{"formula": "As3BiLa4Mg4O2", "sg": "Amm2", "case": "at the lattice parameters of Mg4La4BiSb3O2", "xc": "HSE06", "calculated band-gap energy [eV]": 0.0}